Computed values

r²SCAN predicts that Ag2CaMg [P4/mmm] has a zz component of the Ca electric-field-gradient tensor in its principal axis system of -0.86 ×10²¹ V/m², a η of the EFG at Ca of 0.00, an absolute value of eQV_zz/h at the calcium nucleus of 0.851 MHz, a highest Ca NQR frequency of 0.182 MHz, a zz component of the Mg electric-field-gradient tensor in its principal axis system of 0.36 ×10²¹ V/m² and a η of the EFG at Mg of 0.00.